Hf<sub>2</sub>Ir<sub>2</sub>BiSb (space group Pm, monoclinic) was studied in hybrid DFT (HSE06), where its calculated minimum vertical gap between the valence and conduction bands equals 0.80 eV, its calculated band gap in the presence of spin-orbit coupling equals 0.67 eV and its calculated E<sub>g</sub>^dir (with SOC) equals 0.67 eV.
C<sub>12</sub>H<sub>10</sub>CuN<sub>2</sub>O<sub>6</sub> (space group Cc, monoclinic) was studied in hybrid DFT (HSE06), where its calculated minimum vertical gap between the valence and conduction bands equals 2.64 eV.
Within hybrid DFT (HSE06), Cs<sub>2</sub>ThAt<sub>6</sub> (space group Fm-3m, cubic) is found to have a calculated minimum vertical gap between the valence and conduction bands of 3.32 eV, a calculated band gap in the presence of spin-orbit coupling of 2.68 eV and a calculated E<sub>g</sub>^dir (with SOC) of 2.68 eV.
Y<sub>2</sub>IrO<sub>6</sub> (space group P2<sub>1</sub>/c, monoclinic) was studied in hybrid DFT (HSE06), where its calculated minimum vertical gap between the valence and conduction bands equals 1.85 eV.
Within hybrid DFT (HSE06), VOF2 (space group P1) is found to have a calculated minimum vertical gap between the valence and conduction bands of 2.75 eV.
FrReO4 (space group I41/a) was studied in DFT (r2SCAN), where its calculated minimum vertical gap between the valence and conduction bands equals 4.89 eV, its calculated band gap in the presence of spin-orbit coupling equals 4.81 eV and its calculated E<sub>g</sub>^dir (with SOC) equals 4.81 eV.
C<sub>11</sub>H<sub>9</sub>ClN<sub>4</sub>OS<sub>2</sub> (space group P-1, triclinic) was studied in hybrid DFT (HSE06), where its calculated minimum vertical gap between the valence and conduction bands equals 3.68 eV and its calculated band gap in the presence of spin-orbit coupling equals 3.66 eV.
Within hybrid DFT (HSE06), RbTiVBr<sub>6</sub> (space group C2/c, monoclinic) is found to have a calculated minimum vertical gap between the valence and conduction bands of 2.23 eV.
C10H2F4O2S (space group P-1) was studied in hybrid DFT (HSE06), where its calculated minimum vertical gap between the valence and conduction bands equals 4.28 eV and its calculated band gap in the presence of spin-orbit coupling equals 4.15 eV.
Within hybrid DFT (HSE06), Zr<sub>2</sub>N<sub>2</sub>Se (space group P6<sub>3</sub>/mmc, hexagonal) is found to have a calculated minimum vertical gap between the valence and conduction bands of 2.49 eV and a calculated band gap in the presence of spin-orbit coupling of 1.13 eV.
CuFeBr<sub>4</sub> (space group I-4, tetragonal) was studied in hybrid DFT (HSE06), where its calculated minimum vertical gap between the valence and conduction bands equals 2.12 eV.
Ag<sub>4</sub>MgO<sub>6</sub> (space group R-3m, rhombohedral) was studied in hybrid DFT (HSE06), where its calculated minimum vertical gap between the valence and conduction bands equals 1.14 eV, its calculated band gap in the presence of spin-orbit coupling equals 0.97 eV and its calculated E<sub>g</sub>^dir (with SOC) equals 1.11 eV.
Within r²SCAN+U, NaLi<sub>2</sub>PuCl<sub>8</sub> (space group P-1, triclinic) is found to have a calculated minimum vertical gap between the valence and conduction bands of 0.57 eV and a calculated band gap in the presence of spin-orbit coupling of 0.54 eV.
Within hybrid DFT (HSE06), Na<sub>3</sub>Li<sub>3</sub>HgBr<sub>8</sub> (space group R-3m, rhombohedral) is found to have a calculated minimum vertical gap between the valence and conduction bands of 2.99 eV, a calculated band gap in the presence of spin-orbit coupling of 2.95 eV and a calculated E<sub>g</sub>^dir (with SOC) of 2.95 eV.
C18H13BrS (space group P-1) was studied in hybrid DFT (HSE06), where its calculated minimum vertical gap between the valence and conduction bands equals 3.48 eV and its calculated band gap in the presence of spin-orbit coupling equals 3.40 eV.
Ra<sub>2</sub>SrCl<sub>6</sub> (space group Immm, orthorhombic) was studied in hybrid DFT (HSE06), where its calculated minimum vertical gap between the valence and conduction bands equals 6.55 eV, its calculated band gap in the presence of spin-orbit coupling equals 6.46 eV and its calculated E<sub>g</sub>^dir (with SOC) equals 6.54 eV.
Within hybrid DFT (HSE06), Cs<sub>3</sub>Pr<sub>2</sub>HoSe<sub>6</sub> (space group C2/m, monoclinic) (remark: 4f levels left out) is found to have a calculated minimum vertical gap between the valence and conduction bands of 2.95 eV.
Within hybrid DFT (HSE06), C2H3AgN4 (space group C2/c) is found to have a calculated minimum vertical gap between the valence and conduction bands of 4.89 eV and a calculated band gap in the presence of spin-orbit coupling of 4.85 eV.
Within r²SCAN+rVV10, Rb<sub>3</sub>Mg<sub>2</sub>Cl<sub>7</sub> (space group I4/mmm, tetragonal) is found to have a calculated minimum vertical gap between the valence and conduction bands of 5.84 eV.
ordered Rb<sub>2</sub>Te<sub>0.5</sub>S<sub>0.5</sub> (space group P4/mmm, tetragonal) was studied in hybrid DFT (HSE06), where its calculated minimum vertical gap between the valence and conduction bands equals 2.70 eV, its calculated band gap in the presence of spin-orbit coupling equals 2.52 eV and its calculated E<sub>g</sub>^dir (with SOC) equals 2.52 eV.
Within hybrid DFT (HSE06), CeNCl (space group R-3m, rhombohedral) is found to have a calculated minimum vertical gap between the valence and conduction bands of 2.24 eV and a calculated band gap in the presence of spin-orbit coupling of 2.13 eV.
AlTaO4 (space group Pnc2) was studied in hybrid DFT (HSE06), where its calculated minimum vertical gap between the valence and conduction bands equals 5.52 eV, its calculated band gap in the presence of spin-orbit coupling equals 5.20 eV and its calculated E<sub>g</sub>^dir (with SOC) equals 5.42 eV.
Within hybrid DFT (HSE06), BaPtP<sub>2</sub> (space group Cm, monoclinic) is found to have a calculated minimum vertical gap between the valence and conduction bands of 0.91 eV, a calculated band gap in the presence of spin-orbit coupling of 0.19 eV and a calculated E<sub>g</sub>^dir (with SOC) of 0.90 eV.
Within hybrid DFT (HSE06), CsBa<sub>2</sub>(N<sub>3</sub>)<sub>5</sub> (space group Pnma, orthorhombic) is found to have a calculated minimum vertical gap between the valence and conduction bands of 5.19 eV and a calculated band gap in the presence of spin-orbit coupling of 5.19 eV.
Within hybrid DFT (HSE06), Ce<sub>2</sub>O(PO<sub>4</sub>)<sub>2</sub> (space group Cmce, orthorhombic) is found to have a calculated minimum vertical gap between the valence and conduction bands of 3.53 eV and a calculated band gap in the presence of spin-orbit coupling of 3.44 eV.
Within hybrid DFT (HSE06), FrNa<sub>2</sub>TaSe<sub>4</sub> (space group I-42m, tetragonal) is found to have a calculated minimum vertical gap between the valence and conduction bands of 2.92 eV, a calculated band gap in the presence of spin-orbit coupling of 2.85 eV and a calculated E<sub>g</sub>^dir (with SOC) of 2.85 eV.
Ag<sub>3</sub>Sn<sub>2</sub>Ge<sub>3</sub>P<sub>6</sub> (space group I-43m, cubic) was studied in hybrid DFT (HSE06), where its calculated minimum vertical gap between the valence and conduction bands equals 0.53 eV, its calculated band gap in the presence of spin-orbit coupling equals 0.49 eV and its calculated E<sub>g</sub>^dir (with SOC) equals 0.52 eV.
CdGaAlTe<sub>4</sub> (space group I-4, tetragonal) was studied in hybrid DFT (HSE06), where its calculated minimum vertical gap between the valence and conduction bands equals 2.12 eV, its calculated band gap in the presence of spin-orbit coupling equals 1.69 eV and its calculated E<sub>g</sub>^dir (with SOC) equals 1.82 eV.
Cu<sub>10</sub>Te<sub>4</sub>S<sub>13</sub> (space group Cm, monoclinic) was studied in hybrid DFT (HSE06), where its calculated minimum vertical gap between the valence and conduction bands equals 1.55 eV, its calculated band gap in the presence of spin-orbit coupling equals 1.23 eV and its calculated E<sub>g</sub>^dir (with SOC) equals 1.51 eV.
C<sub>10</sub>H<sub>8</sub>Br<sub>2</sub>Cl<sub>2</sub>CuN<sub>2</sub> (space group P2<sub>1</sub>/c, monoclinic) was studied in hybrid DFT (HSE06), where its calculated minimum vertical gap between the valence and conduction bands equals 3.43 eV.
Within hybrid DFT (HSE06), LiTl<sub>2</sub>Np<sub>3</sub>O<sub>12</sub> (space group R-3m, rhombohedral) is found to have a calculated minimum vertical gap between the valence and conduction bands of 2.60 eV, a calculated band gap in the presence of spin-orbit coupling of 2.16 eV and a calculated E<sub>g</sub>^dir (with SOC) of 2.18 eV.
Within r²SCAN+rVV10, C<sub>13</sub>H<sub>8</sub>Br<sub>2</sub>ClNO (space group P-1, triclinic) is found to have a calculated minimum vertical gap between the valence and conduction bands of 2.32 eV.